According to DFT (r2SCAN), Si-site N impurity at the 30-degree Shockley partial dislocation in Si (space group Fd-3m) (Burgers vector 1/6⟨112⟩, line along ⟨110⟩, glide plane (111), core structure: glide set, with its core atoms paired along the line, one defect per 15.4 Å of line) has a dNN(N), bulk, q = 0 of 1.84 Å, a Löwdin charge of N in the bulk, charge state 0 of -0.86 e, a Hirshfeld magnetic moment of N in the bulk in charge state 0 of 0.07 Bohr magnetons and a relaxation volume Ω_rel in the bulk for charge state 0 of -18.7 Å3.